Computed values

r2SCAN run on rhombohedral Ba2NF (R-3m) (remark: doubtful) finished: static ε_r = 140.2